Computed values

Measurements on CoO (Fm-3m) find a formation enthalpy of -237.9 kJ/mol, or -1.233 eV/atom. Calculations on CoO (Cmc2_1) with r²SCAN+U yield a formation enthalpy of -1.2 eV per atom.
With r2SCAN meta-GGA, we obtain for RuVP (P-62m) a largest site-resolved magnetic moment of 1.67 μ_B, a μ_0M_s of 0.00 T, a magnitude of the spin polarization at the Fermi level of 0.0 % and a FM stabilisation energy against the most favourable competing order of -32 meV per magnetic atom.
Calculations on Ca3LaBi3 (R3c) with r²SCAN+rVV10 yield a formation enthalpy of -1.1 eV per atom.
With r2SCAN meta-GGA, we obtain for V2TaC2 (P6_3/mmc) (non-spin-polarized) a theoretical density of 9.21 g/cm³, a cohesive energy (E_coh) of 7.05 eV per atom and a Fermi-level density of states of 0.659 per eV per atom.
Calculations on Bi3EuO4Cl4 (Pmm2) with r²SCAN+rVV10 (remark: the magnetic order is undecided) yield a largest site-resolved magnetic moment of 6.02 μ_B, a μ_0M_s of 0.32 T and a FM stabilisation energy against the most favourable competing order of 0.0 meV per magnetic atom.
Calculations on SnCuY (P6_3mc) with DFT (PBE) yield an atomic volume of 22 Å^3/atom.
Calculations on PdAgO3 (Cmmm) with r2SCAN meta-GGA yield an atomic volume of 12 Å^3/atom.
Calculations on Bi4GeTe7 (P-3m1) with optB86b-vdW yield a net magnetization of 0.0 μ_B/atom.
With r²SCAN+rVV10, we obtain for Pb2AlCl7 (P31m) a formation enthalpy of -1.5 eV per atom.
Calculations on AuK (Pnma) with DFT (PBE) yield an atomic volume of 34 Å^3/atom.
Calculations on Ga4Au3IrLa2 (P-4m2) with r2SCAN meta-GGA yield a theoretical density of 10.98 g/cm³, a cohesive energy (E_coh) of 4.40 eV per atom and a Fermi-level density of states of 0.48 per eV per atom.
With r2SCAN meta-GGA, we obtain for OsMn (Pnma) an atomic volume of 13 Å^3/atom.
Calculations on VAgTl2O4 (P2_1/m) with r²SCAN+rVV10 yield a formation enthalpy of -1.5 eV per atom.
Calculations on Be2SrP2 (I4/mmm) with r2SCAN meta-GGA yield a net magnetization of 0.0 μ_B/atom.
In experiments on FeBr2 (P-3m1), the formation enthalpy is -249.8 kJ/mol (298 K). With r²SCAN+U, we obtain for FeBr2 (C2/m) a formation enthalpy of -0.8 eV per atom.
With r2SCAN meta-GGA, we obtain for Eu5Nb4O20As (C2/c) (remark: the magnetic order is undecided) a largest site-resolved magnetic moment of 5.96 μ_B and a μ_0M_s of 0.91 T.
Calculations on V2BaF7 (C2/c) with r2SCAN meta-GGA yield a theoretical density of 4.61 g/cm³, a cohesive energy (E_coh) of 5.30 eV per atom and a Fermi-level density of states of 0.29 per eV per atom.
Calculations on Si2H6Te (P21) with r²SCAN+rVV10 yield a computed smallest direct band-gap energy E_g,dir of 3.43 eV.
Calculations on RhK2Te2 (Immm) with r2SCAN meta-GGA (remark: the magnetic order is undecided) yield a net magnetization of 0.2 μ_B/atom.
Calculations on Al6MoTi (P4/mmm) with r2SCAN meta-GGA yield a net magnetization of 0.0 μ_B/atom.
Calculations on MnNaP (P4/nmm) with HSE06 hybrid DFT yield a computed smallest direct band-gap energy E_g,dir of 2.11 eV.
Calculations on AlPtY (P-62m) with the RPA on formation and cohesion (on PBEsol's orbitals) yield a formation energy E_f at the RPA level of -1.17 eV per atom.
With HSE06 hybrid DFT, we obtain for ordered Cs0.2Li0.8Cl (P-4m2) a computed energy band gap of 7.0 eV.
Calculations on Pt2C2O2Cl3 (P1) (non-spin-polarized) with r²SCAN+D4 yield a formation enthalpy of -0.6 eV per atom.